BaSr2Cu3O6 [C2/m] | TM (remark: doubtful: it includes the strain energy of another functional's geometry) | energy of mixing from SrCuO2 and BaCuO2 in the P4/mmm structure 12.52 meV/atom